Calculations on orthorhombic BiCo2GaO5 (space group Cmcm) with r2SCAN+U+rVV10 yield a crystal density of 7.99 g/cm3 and a signed distance to the hull of all other phases (positive above) of 76 meV per atom.
Calculations on AgInO(AsO4) (space group P-1) with r2SCAN yield a crystal density of 5.90 g/cm3, a signed distance to the hull of all other phases (positive above) of 56 meV per atom and an atomisation energy per atom of 3.99 eV per atom.